orthorhombic K2Co2Ge2O7 (Ama2, orthorhombic); PBE+U; net magnetic moment μ 0.00 μ_B/atom
tetragonal MnFePtNi9 (P4mm, tetragonal); DFT (PBEsol); net magnetic moment μ 1.00 μ_B/atom
tetragonal Tl2FeGeTe4 (I-42m, tetragonal); DFT (PBE); net magnetic moment μ 0.00 μ_B/atom
hexagonal FeTaN2 (P-6m2, hexagonal); DFT (PBE); net magnetic moment μ 0.75 μ_B/atom